optB88-vdW gives monoclinic S2 Se1 Sn2 Te1 (Pm) a density of electronic states g(E) within roughly 0.4 eV on either side of the Fermi level of 0.180 states/eV per atom. DFT (r2SCAN) predicts that orthorhombic As2 S1 Sc3 (Immm) (-3% (100) biaxial strain) (remark: without LO-TO splitting) has a highest-frequency Γ mode without LO–TO splitting of 322 1/cm. vdW-DF-C09 gives tetragonal Au2 Cd1 Si1 Te4 (I-42m) a ΔE_f of 0.14 eV/atom. DFT (r2SCAN) gives monoclinic Ba2 Ca1 O3 (C2/c) a shortest O nearest-neighbour distance of 2.183 Å and a maximum distance from O to its first-shell neighbors of 2.249 Å. DFT-PBEsol gives tetragonal Ag1 Cu2 Ta1 (I4/mmm) (constrained to the TaRuCu2 lattice) a density of electronic states g(E) within roughly 0.2 eV on either side of the Fermi level of 0.802 states/eV per atom, an avg. Fermi velocity v_F of 3.172 10⁵ m/s, a direction-averaged ω_p of 4.687 eV, an in-plane Drude plasma frequency of 5.261 eV, a Drude plasma energy ħω_p along the c axis of 3.247 eV and a ρ_0λ averaged over transport directions of 9.583 10⁻¹⁶ Ω m². hybrid DFT (HSE06) predicts that Ga2Al4P3Sb3 (P3m1) has a calculated minimum direct band gap of 0.286 eV. DFT-PBEsol predicts that ZnCd4Se5 (I-4) has a bulk modulus of 54 GPa. optB88-vdW predicts that hexagonal Al2 Rh3 Y1 (P6/mmm) has an atomic volume of 17.1 Å3/atom. SevenNet-0 (machine-learned potential) predicts that rhombohedral Fe1 Mn1 O3 (R3) has an elastic constant C44 of 43.13 GPa, a Poisson's ratio ν_H in the Hill approximation of 0.328, a longitudinal wave velocity of the polycrystalline aggregate of 5.959 km/s, a transverse sound velocity v_t of the polycrystalline aggregate of 3.017 km/s and a Debye temperature from elastic constants of 457.6 K. DFT (r2SCAN) predicts that orthorhombic Cr1 Hf2 N3 (Immm) ((001) plane strained biaxially by +1.5%, remaining dimensions unchanged) has a magnetic moment per atom of 0.44 μB per atom. vdW-DF3-opt2 gives rhombohedral Hf3 Se1 Te2 (R32) an atomic volume of 21.9 Å3/atom. r2SCAN+rVV10 gives rhombohedral Co1 F6 Tl1 (R-3) a ΔE_f of -2.06 eV/atom.